Calculated properties

HSE06 predicts that N on O's site next to P on Si's site in α-quartz SiO2 (P3221) (charge +1, spin 1/2, about C1 symmetry, nucleus: O with 1 P at 1.53 Å and 1 Si at 1.68 Å, 2.53 Å from the atom with the most spin) has a smallest-magnitude principal value of the ¹⁷O hyperfine tensor of 3.48 MHz, an oxygen-17 hyperfine interaction tensor eigenvalue with the middle absolute value of 3.74 MHz, a largest-magnitude principal value of the ¹⁷O hyperfine tensor of -17.5 MHz and an A_iso^core(¹⁷O) of 5.39 MHz. LDA gives Bi-doped polar orthorhombic ZrO2 (Pca2₁) with Bi on 18.8% of cation sites and charge-compensating vacancies on 4.69% of O sites (stress-free, one quasi-random Zr26Bi6O61 cell, uniform polarization reversal with oxygen crossing the cation planes, through Pbcm) (remark: not checked against measurements; a more distorted form of the stress-free polar phase is lower) a ferroelectric switching barrier of 142.7 meV per formula unit, a total energy change on polarization reversal with the dopant configuration frozen of 41.0 meV per formula unit and a spontaneous polarization P_s (half the switched charge along c) of 67.2 μC cm⁻². r2SCAN predicts that N on Al's site in wurtzite AlN (P63mc) (net spin 0 μB at charge 0 and 1 μB at charge -1, in a metastable form at charge -1) (remark: a lower electronic state was found; such values missed their lab check) has a relaxation energy in charge state 0, from the equilibrium geometry of charge state -1 of 0.95 eV, a dimensionless Huang–Rhys coupling constant S for the defect relaxing in charge state 0 from its charge -1 geometry of 16, a ħΩ (charge 0, 0/-1 configuration coordinate) of 54 meV, a relaxation energy in charge state -1, from the equilibrium geometry of charge state 0 of 2.22 eV, a dimensionless Huang–Rhys coupling constant S for the defect relaxing in charge state -1 from its charge 0 geometry of 51 and a ħΩ (charge -1, 0/-1 configuration coordinate) of 41 meV. PBEsol on r2SCAN+rVV10 geometries predicts that a rutile TiO2 supercell (8 formula units) containing 1 interstitial H plus 1 Al substituting for Ti (lowest arrangement found, (101) film clamped to the lattice of IrO2, space group P1, the ideal rutile cell's axes) (remark: not checked against measurements; for one orientation of the dopants) has a mean Al Born charge Z* parallel to a of 3.57 e, a mean Al BEC along b of 3.53 e, a ⟨Z*_cc⟩ of Al of 3.88 e, a mean Ti Born charge Z* parallel to a of 6.08 e, a mean Ti BEC along b of 5.65 e and a ⟨Z*_cc⟩ of Ti of 6.95 e. PBEsol on rescaled r2SCAN geometries predicts that a free-standing 0.59 nm thick (001) film of NbAs (I41md) (4 atomic layers, unlike faces with the top one Nb-terminated, with 8.3 O atoms/nm² adsorbed in an ordered layer on the top face) (remark: this method missed its lab check on elements' work functions) has a (Φ_top + Φ_bottom)/2 of 5.19 eV. HSE06 on r2SCAN geometries predicts that a Zn atom (bonded to 4 O at 1.92 to 2.02 Å) in amorphous InGaZnO4 (defect-free, quenched sample 4) (remark: such values missed their lab check; a learned potential made the glass) has a ⁶⁷Zn quadrupolar coupling constant C_Q of 18.9 MHz. HSE06 on r2SCAN geometries gives an In atom (bonded to 5 O; to 6 O without the defect; 2.30 Å from the defect) at an O vacancy holding one H (charge +1; as H on metal; the missing O was bonded to 2 In and 1 Ga; nearest metals Ga at 1.7 Å, In at 2.2 Å, In at 2.3 Å, Zn at 2.7 Å and Zn at 3.5 Å) in amorphous In-Ga-Zn oxide (In:Ga:Zn = 4:2:3) (remark: such values missed their lab check, which had only other elements; a learned potential made the glass) a C_Q(¹¹⁵In) of 229 MHz. r2SCAN-D4//ωB97X-D3(BJ) gives the gas-phase ion-pair formation e⁻ + MgCl(OSiMe3) → Mg(OSiMe3)⁺ (rearranged) + Cl⁻ + e⁻ (remark: not checked against measurements) an E_th (thermochemical, 0 K) of 8.19 eV. a collision-limit estimate on ωB97M-V//PBE0-D3(BJ) with Lindemann falloff predicts that the gas-phase reaction Al(C2H5)2(MeCp) → Al(C2H5)(MeCp) + C2H5 (remark: not checked against measurements) has a decadic logarithm of the maximum rate coefficient in s⁻¹ at 300 °C in 100 Pa of N2 of -7.7. RPBE on rescaled rev-vdW-DF2 geometries gives the Si-terminated TaSi2(10-12) slab with Ni substituted at one Si site 1.9 Å below the surface (remark: the same calculation in rev-vdW-DF2 missed its lab check on pure metals) a substitution energy relative to bulk Si and ferromagnetic bulk Ni of 0.81 eV and an E_segr from a like site at 4.2 Å depth to this site (negative if exothermic) of -0.15 eV. transition-state theory on optB88-vdW//r2SCAN+rVV10 predicts that the reaction HfCp(OMe)3 → C8H13HfO3* + H* (by C-H scission; HfCp(OMe)3 = (cyclopentadienyl)trimethoxohafnium) at a full inhibitor layer of acetic acid (bound by AcOH → C2H3O2* + ½ H2; 7.4 per nm²) on bare W(110) surface (1.48 nm² cell, gas at 10 Pa) (remark: not checked against measurements; the inhibitors move aside, over an unknown barrier; with estimated vibrations) has an activation energy for reaction out of the adsorbed state from the Arrhenius equation at 250 °C of 2.70 eV, a log10[k(250 °C)/s⁻¹] for the adsorbed precursor state reacting of -19.0, a log10 k_r (reverse reaction, k_r in s⁻¹) at 250 °C of 9.3 and a log10 of the reactive sticking coefficient at 250 °C of -31.6. PBEsol (partly with r2SCAN force constants) + T-matrix and Boltzmann transport gives substitutional Na in diamond (carbon) (charge +1, 2 unpaired electrons, no free-carrier scattering, 1e20 defects/cm³) (remark: the same calculation in r2SCAN missed its lab check on dopants that give free carriers; leaves out scattering by the defect's spin or reorientation; rough, as its spin state depends on the k-points; sensitive to a small gap between the defect's levels) an average phonon-defect scattering rate at 4 THz of 6.3 ns⁻¹, an average phonon-defect scattering rate at 6 THz of 540 ns⁻¹, an average phonon-defect scattering rate at 8 THz of 33 ns⁻¹, an average phonon-defect scattering rate at 12 THz of 58 ns⁻¹, an average phonon-defect scattering rate at 16 THz of 150 ns⁻¹ and an average phonon-defect scattering rate at 24 THz of 130 ns⁻¹. CCSD(T)//PBE0-D3(BJ) predicts that the gas-phase reaction InMe2(NMe2) → InHMe2 + MeN=CH2 (remark: not checked against measurements) has a single-step enthalpy barrier at 298 K of 142.8 kJ mol⁻¹. r2SCAN+rVV10//rev-vdW-DF2 predicts that C2* → 2 C* on the Al-terminated Al3Ti(110) surface (remark: not checked against measurements) has a ΔE of reaction with adsorbates at infinite separation of 0.65 eV. r2SCAN gives the Cl_O defect in a-In-Ga-Zn-O with a cation ratio of In:Ga:Zn = 10:1:1 (at an O site originally bonded to Ga at 1.86 Å, In at 2.18 Å, In at 2.24 Å, In at 2.28 Å, Fermi level at the conduction band minimum, against ½Cl2 and ½O2) (remark: a learned potential made the glass; not checked against measurements; one site in one model; the ion has left its site, so it's more like an interstitial near a neutral vacancy; includes a lasting rearrangement of the glass) a charged-state formation energy (q = -1) of 2.85 eV. rev-vdW-DF2 predicts that the reaction Ru(acac)3* → Ru(CH3C(O)CHC(CH2)O)(acac)2* + H* on Ru(0001) precovered with 5.0 H per nm² (1.59 nm² cell, acac: acetylacetonate) (remark: the search may have missed a lower arrangement of the layer) has a C–H distance in the transition state, breaking bond of 1.43 Å, a rigid-slab imaginary frequency at the first-order saddle point, given as a positive number of 760 cm⁻¹, a q_ads(TS), net Bader charge of -1.10 e and an E_ZPE(TS) − E_ZPE(IS) of -0.13 eV. transition-state theory on r2SCAN+rVV10 predicts that one He atom on free-standing monolayer 1H-MoS2 with one Mo vacancy (remark: not checked against measurements; rough, by a factor of ten or more; no tunnelling) has a log10 of the permeation rate per pore in s⁻¹ from the gas at 1 bar and 25 °C of -18.1, a log10 of the frequency factor in s⁻¹ for passage through a single pore from the gas at 1 bar, 25 °C of 6.1, a log10 of the permeation rate per pore in s⁻¹ from the gas at 1 bar and 400 °C of -4.2 and a log10 of the frequency factor in s⁻¹ for passage through a single pore from the gas at 1 bar, 400 °C of 6.5. TASK on r2SCAN geometries predicts that InGaZnO4:Se (R3m, 2.78% substitution on the O site, [Se] = 1.4×10²¹ cm⁻³) (crystal with Ga and Zn in separate layers, periodic array of neutral dopants, site beside 1 Ga and 3 Zn, at the undoped r2SCAN lattice, site symmetry m, no spin-orbit coupling) (remark: not checked against measurements; another form is close in energy, and other methods may prefer it; the valence band edge is ill-defined) has a doping-induced shift of the lowest VBM-derived level of -0.286 eV, a share of the valence-band-edge spectral weight in the lowest split level of 47 %, a valence band edge shift due to doping (second split component from the bottom) of 0.481 eV and a weight of the second-lowest split VBM level in the spectral function of 37 %. r2SCAN ΔSCF on r2SCAN+rVV10 geometries gives a C atom (in CH3In; bonded to 3 H and In) of reacted InMe3 (split into CH3In (on Al and Ru) and 2 × CH3 (on Al and Ru)) on RuAl(110) (clean surface) (coverage 1.00 per nm²) (remark: not checked against measurements; other products may be lower; a charge-transfer final state, so the main line may lie higher) a shift in carbon 1s binding energy from that of carbon bonded to 3 H and In in trimethylindium vapour, on adding the work function of the surface without the adsorbate of -0.85 eV and a final-state (screening) part of the C 1s shift (relative to C bonded to 3 H and In in gaseous InMe3, after adding the adsorbate-free surface's work function) of -2.11 eV. r2SCAN gives Al,Gd-codoped polar orthorhombic (Pca2_1) ZrO2 with Al on 3.12% and Gd on 3.12% of the cation sites and compensating vacancies on 1.56% of the O sites (stress-free, one quasi-random Zr30AlGdO63 cell, single domain, axis 1 the long one and 3 along the polarization as counted from fluorite) (remark: not checked against measurements) an elastic tensor component C11 of 308 GPa, an elastic tensor component C22 of 373 GPa, an elastic tensor component C33 of 373 GPa, an elastic tensor component C23 of 126 GPa, an elastic tensor component C13 of 93 GPa and an elastic tensor component C12 of 123 GPa. LAK ΔSCF on r2SCAN geometries predicts that an O atom (neighbours Ga at 1.82 Å (which has 4 O), Zn at 1.92 Å (4 O), Zn at 1.94 Å (3 O); 3.19 Å from the defect) at interstitial H (charge -1; as H on metal; nearest metals Zn at 1.6 Å, In at 2.1 Å, Zn at 2.6 Å, Zn at 2.7 Å and Zn at 3.1 Å) in amorphous In-Ga-Zn oxide (In:Ga:Zn = 3:1:2) (remark: not checked against measurements; a learned potential made the glass; usually not the lowest form at this charge; without the cell's charged background, about 0.2 eV higher per unit of positive charge) has an O 1s BE shift vs. mean O BE of the defect-free film of 0.06 eV. HSE06 on r2SCAN geometries gives an O atom (bonded to 3 In and 1 Zn at 2.11 to 2.23 Å) in amorphous indium gallium zinc oxide with an atomic ratio of In:Ga:Zn = 3:1:1 (defect-free, quenched sample 4) (remark: such values missed their lab check; a learned potential made the glass) a ¹⁷O NMR quadrupolar coupling parameter C_Q of 2.49 MHz. ωB97X-D3(BJ) predicts that gaseous InHEt (name: ethylhydridoindium) has a ZPVE of 1.879 eV. r2SCAN+rVV10//rev-vdW-DF2 predicts that CH3Br adsorbed on Si-terminated NbSi2(10-12) (remark: the same calculation in rev-vdW-DF2 missed its lab check on binding energies) has a Gibbs adsorption energy within the harmonic approximation at 200 °C and 10 Pa of 0.57 eV, a Gibbs adsorption energy within the harmonic approximation at 300 °C and 10 Pa of 0.78 eV and a Gibbs adsorption energy within the harmonic approximation at 400 °C and 10 Pa of 1.00 eV. HSE06 predicts that substitutional Sn adjacent to a native Si interstitial in diamond cubic silicon (Fd-3m) (charge +1, spin 1/2, about Cs symmetry, nucleus: Si with 6 Si at 2.43 to 2.77 Å and 1 Sn at 2.68 Å, part of the defect and with the most spin) (remark: this charge is never the stable one; the isotropic part lacks core polarization) has a ²⁹Si a_iso of -74.3 MHz and a b(²⁹Si) (A∥ = a + 2b) of -29.1 MHz. r2SCAN predicts that an O atom (bonded to 2 In, 1 Ga and 1 Zn; 2.40 Å from the defect) at an O vacancy holding one H (charge +1; as H on metal; the missing O was bonded to 2 In and 2 Ga; nearest metals In at 2.0 Å, Ga at 2.3 Å, In at 2.3 Å, Ga at 2.4 Å and In at 2.9 Å) in amorphous indium gallium zinc oxide with an atomic ratio of In:Ga:Zn = 3:2:1 (remark: not checked against measurements; a learned potential made the glass; without the cell's charged background, about 0.2 eV higher per unit of positive charge; with the core hole its sign may differ) has an initial-state ΔBE(O 1s) vs. the O mean in the defect-free film of 0.72 eV and an initial-state chemical shift of the O 1s XPS binding energy from the same atom's defect-free value of 0.46 eV. r2SCAN gives an O atom (bonded to 1 In, 2 Ga and 1 Zn; 2.40 Å from the defect) at interstitial H (charge -1; as H on metal; nearest metals Ga at 1.8 Å, Zn at 1.9 Å, In at 2.0 Å, Ga at 3.3 Å and Zn at 3.7 Å) in amorphous In-Ga-Zn oxide (In:Ga:Zn = 2:2:1) (remark: not checked against measurements; a learned potential made the glass; usually not the lowest form at this charge; without the cell's charged background, about 0.2 eV higher per unit of positive charge; with the core hole its sign may differ) an initial-state ΔBE(O 1s) vs. the O mean in the defect-free film of -0.17 eV and an initial-state chemical shift of the O 1s XPS binding energy from the same atom's defect-free value of -0.09 eV. r2SCAN+rVV10 gives a ferroelectric o-phase (Pca21) Hf0.5Zr0.5O2 (001) layer between two grounded Mo (110) contacts (8 cation planes thick, ordered alloy, bcc Mo strained to fit the film, abrupt single-domain model, polarization counted from cubic fluorite, with 1/6 O removed for each outermost cation at its top interface, polarized toward the top interface) (remark: not checked against measurements; includes any change in the interface's reconstruction) an uncorrected oxygen removal energy at the stoichiometric interface with respect to O2 at 0 K of 4.29 eV per O removed. r2SCAN predicts that VN (P-6m2) has a frozen-ion bulk modulus K (uniform strain) of 360 GPa. RPBE//rev-vdW-DF2 gives Al(CH3)2Cl adsorbed on Al-terminated θ-CuAl2(001) precovered with 15.7 Al per nm² (1.46 nm² cell) (remark: the same calculation in rev-vdW-DF2 missed its lab check on clean surfaces) an adsorbate binding energy (negative = attractive) of -0.31 eV and a weakening of adsorption relative to the clean surface (positive if weaker) of 0.25 eV. LAK on r2SCAN geometries gives an O atom (bonded to 1 Ga and 3 Zn; to 1 Ga and 2 Zn without the defect; 2.94 Å from the defect) at interstitial H (charge -1; as a hydroxyl; nearest metals Zn at 2.4 Å, Zn at 2.4 Å, Zn at 2.6 Å, Ga at 2.7 Å and Ga at 2.8 Å) in amorphous indium gallium zinc oxide with an atomic ratio of In:Ga:Zn = 1:3:6 (remark: such values missed their lab check; a learned potential made the glass; metals trap two of the electrons, and in HSE06 such forms are almost never as stable as charge +1; includes a lasting rearrangement of the glass) a ¹⁷O NMR quadrupolar coupling parameter C_Q of -3.66 MHz. optB88-vdW on rev-vdW-DF2 geometries gives an ordered monolayer of the sulfonic acid C8H18O3S (R-SO3H → RSO3* + H*, R = octyl, H* on a surface anion) on unmodified HfO2(-111) in the monoclinic phase (remark: not checked against measurements; a small difference, which magnifies errors) a differential reaction energy per molecule from 2.29 to 4.58 molecules/nm² (negative = favorable) of -2.4 eV.